compound, space group, case, functional, remark, calculated band gap [eV], observed
RbKAu2Se2, "P-3m1, trigonal", -, LDA+U, -, 0.0, -
SnCuP, "P-62m, hexagonal", -, WC, -, 0.0, -
HgSnSe, "Cmme, orthorhombic", (001)-plane biaxial strain: -2%, r2SCAN+rVV10, -, 0.0, -
Sn2O3 (ditin trioxide), "P21/c, monoclinic", -, ωB97X, -, 6.6, -
TiTeSe2S2, "P-1, triclinic", (100)-plane biaxial strain: +1.2%, r2SCAN+D3(BJ), -, 0.2, -
LiAgPbF6, "P312, trigonal", -, DD-r2SCANH+SOC, -, 4.5, -
CuPb2P3, "Imm2, orthorhombic", -, GGA-PBEsol, -, 0.0, -
InGa2Al3As6, "P3m1, trigonal", -, GGA-PBEsol, -, 0.5, -
GePb2Si2C4Sn, "P1, triclinic", under uniaxial strain of -1% in the [001] direction, DD-PBE0, -, 1.0, -
HfZrCN, "Pmn21, orthorhombic", constrained to the HfMoCN lattice, HSE, -, 0.0, -
orthorhombic lanthanum indium oxide, -, -, vdW-DF-cx, -, 2.9, -
CaAuF5, "P-1, triclinic", (001)-plane biaxial strain: +0.5%, rSCAN, -, 2.9, -
Ni4Ag, "Immm, orthorhombic", -, r2SCAN+rVV10, -, 0.0, -
SnS2, Fd-3m, -, DD-r2SCANH, -, 2.5, "SnS2 (P-3m1): band gap = 2.28 eV (single crystal, 300 K, indirect, XPS and IPES)"
FeRuPt4, Cmmm, -, HSEsol, -, 0.0, -
AgAuS2, "C2/m, monoclinic", under uniaxial strain of -1% in the [100] direction, HSE06+D3(BJ), doubtful, 0.6, -